DFT results

[r2SCAN] LaOsSi [P4/nmm, no. 129]: Os–Si nearest-neighbor distance = 2.43 Å, La–Os nearest-neighbor distance = 3.11 Å
[HSE06] Ba2La(CO3)3F [P21/m]: theoretical minimum direct energy gap = 6.80 eV, theoretical fundamental gap including spin–orbit effects = 6.54 eV
[r2SCAN] Tutton salt Rb2Zn(SeO4)2·6H2O: conduction-band effective mass = 0.59 m_e
[r2SCAN] ScFeZn [Imma, no. 74]: V/N = 15.7 Å³/atom
[r2SCAN] MgCo2Si [P4/mmm]: absorption cross section per particle volume (C_abs/V) for a small sphere immersed in water, 400 to 700 nm = 19 μm²/μm³, absorption cross section per particle volume (C_abs/V) for a small sphere immersed in water, 700 to 1350 nm = 4.9 μm²/μm³
[r2SCAN] BaNi2Sn [Pmmn]: elastic tensor component C11 = 137 GPa, elastic tensor component C12 = 38.6 GPa, elastic tensor component C13 = 34.2 GPa, elastic tensor component C22 = 92.6 GPa, elastic tensor component C23 = 39.3 GPa, elastic tensor component C33 = 74.0 GPa
[r2SCAN shifted to the HSE06 gap] BaTa2O3(AsO4)2 [R-3m, no. 166]: ordinary index no at 589 nm (E ⊥ c) = 1.89, refractive index n in the crystallographic c direction at λ = 589 nm = 1.87
[r2SCAN] MnCo2PtN [P4/mmm, no. 123]: theoretical band gap = 0.00 eV
[r2SCAN+rVV10] C15H10BrFO [P-1, no. 2]: bromine 4p occupation number per atom = 5.0, centre of gravity of the occupied Br 4p states with respect to the top of the valence band = -2.35 eV, fluorine 2p occupation number per atom = 5.3, centre of gravity of the occupied F 2p states with respect to the top of the valence band = -5.94 eV
[r2SCAN] Nd2Zn3Ge6 [Cmcm, no. 63]: interband imaginary permittivity ε″ at 3 eV = 23, interband imaginary permittivity ε″ at 5 eV = 8.9
[r2SCAN+U] SrIn2CrF8 [P-1, no. 2]: conduction-band effective mass = 0.70 m_e
[HSE06] C16H12MnN8 [C2/c]: theoretical band gap = 3.82 eV
[r2SCAN] Ta2Nb3Mo3 [Immm, no. 71]: partial DOS of Ta 5d states at EF per eV and Ta atom = 0.83, partial DOS of Nb 4d states at EF per eV and Nb atom = 0.51, partial DOS of Mo 4d states at EF per eV and Mo atom = 0.60
[r2SCAN] MgMn2B6 [Immm, no. 71]: average QTAIM charge of Mg = 1.70 e, average QTAIM charge of Mn = 0.75 e, average QTAIM charge of B = -0.54 e
[r2SCAN] LaRhGa [Pnma, no. 62]: theoretical band gap = 0.00 eV
[r2SCAN] Na2Tl [C2221, no. 20]: average atomic basin volume of sodium from Bader analysis = 13.7 Å^3, average atomic basin volume of thallium from Bader analysis = 61.8 Å^3
[r2SCAN shifted to the HSE06 gap] K2PO2N [Cmcm, no. 63]: refractive index na at 589 nm = 1.62, refractive index along the b axis at 589 nm = 1.64, refractive index n in the crystallographic c direction at λ = 589 nm = 1.69
[r2SCAN] LaCoNiP2 [I-4m2, no. 119]: partial DOS of La 5d states at EF per eV and La atom = 0.43, partial DOS of La 4f states at EF per eV and La atom = 0.11, partial DOS of Co 3d states at EF per eV and Co atom = 0.47, partial DOS of Ni 3d states at EF per eV and Ni atom = 0.33, partial DOS of P 3p states at EF per eV and P atom = 0.28
[r2SCAN] CaPt7Bi2P2 [I4/mmm, no. 139]: ρ × λ (worst axis) = 24.3 ×10⁻¹⁶ Ω m²
[r2SCAN] Sc5ZrCo6 [Cmmm]: E_form = -0.32 eV/atom
[r2SCAN shifted to the HSE06 gap] KNaEuTaO5 [P4/nmm]: direct optical absorption onset E_onset at 1 μm⁻¹ = 3.58 eV, theoretical onset energy in excess of the band gap Eg = 0.06 eV, direct optical absorption onset E_onset at 10 μm⁻¹ = 4.41 eV, optical absorption coefficient for vertical transitions at a wavelength of 589 nm = 0.00 per μm, ideal solar cell efficiency for a 0.5 μm thick absorber with direct absorption only = 0.8 %
[r2SCAN+rVV10 shifted to the HSE06 gap] Cs3CePm3S8 [R-3m, no. 166]: ordinary index no at 589 nm (E ⊥ c) = 2.35, refractive index n in the crystallographic c direction at λ = 589 nm = 2.14
[r2SCAN] Y3GeS2 [P-3m1, no. 164]: normalized first moment of the occupied S 3p projected density of states about EF = -5.18 eV
[HSE06] KAcPo2 [R-3m, no. 166]: theoretical band gap = 2.20 eV
[r2SCAN] K6U2Mo4O21 [P-1, no. 2]: elastic tensor component C44 = 11.5 GPa, elastic tensor component C55 = 11.6 GPa, elastic tensor component C66 = 7.4 GPa, elastic tensor component C14 = 0.7 GPa, elastic tensor component C15 = -8.0 GPa, elastic tensor component C16 = -1.6 GPa
[r2SCAN] BaMgAu4In2 [R-3m, no. 166]: barium 5p occupation number per atom = 6.0, normalized first moment of the occupied Ba 5p projected density of states about EF = -13.66 eV, gold 5d occupation number per atom = 9.7, normalized first moment of the occupied Au 5d projected density of states about EF = -4.71 eV, indium 5s occupation number per atom = 1.5, normalized first moment of the occupied In 5s projected density of states about EF = -5.54 eV
[r2SCAN] AuZn3 [Pmmn]: absorption cross section per particle volume (C_abs/V) for a small sphere immersed in water, 400 to 700 nm = 9.6 μm²/μm³, absorption cross section per particle volume (C_abs/V) for a small sphere immersed in water, 700 to 1350 nm = 4.0 μm²/μm³
[r2SCAN] Y2HfAg [P4/mmm, no. 123]: main component Vzz of the EFG tensor at Ag = -3.95 ×10²¹ V/m², electric field gradient asymmetry η at the silver nucleus = 0.00
[r2SCAN] Ca2La2MgTi3O12 [P1]: elastic tensor component C11 = 294 GPa, elastic tensor component C12 = 94.1 GPa, elastic tensor component C13 = 114 GPa, elastic tensor component C22 = 244 GPa, elastic tensor component C23 = 98.5 GPa, elastic tensor component C33 = 296 GPa
[r2SCAN] Sc2Mg3Fe2 [Cmmm, no. 65]: scandium 3d occupation number per atom = 2.0, normalized first moment of the occupied Sc 3d projected density of states about EF = -1.57 eV, iron 3d occupation number per atom = 6.8, normalized first moment of the occupied Fe 3d projected density of states about EF = -2.37 eV
[r2SCAN] Sc5GaTe4 [I4/m, no. 87]: bulk elastic modulus = 64 GPa
[r2SCAN] Sr3Pd3Al [C2/m, no. 12]: average QTAIM charge of Sr = 1.29 e, average QTAIM charge of Pd = -1.70 e, average QTAIM charge of Al = 1.22 e